{"compound": "short-circuited SrRuO3/PbTiO3/SrRuO3 (001) capacitor with a tetragonal P4mm film and SrO-terminated electrodes", "system": "17 cation planes thick, ending in TiO2, cubic perovskite SrRuO3 strained to fit the film, abrupt single-domain model, with Zr in place of all the outermost cations at its top interface, polarized toward the top interface, at the interface that the polarization points toward", "method": "r2SCAN+rVV10", "remark": "not checked against measurements", "number of contacts from film Zr to electrode O, normalized by interface area [per nm²]": 6.6, "shortest Zr(film)–O(electrode) distance [Å]": 2.01, "⟨d⟩ of Zr(film)–O(electrode) contacts [Å]": 2.01, "number of contacts from film Zr to electrode Sr, normalized by interface area [per nm²]": 26.6, "shortest Zr(film)–Sr(electrode) distance [Å]": 3.67, "⟨d⟩ of Zr(film)–Sr(electrode) contacts [Å]": 3.67}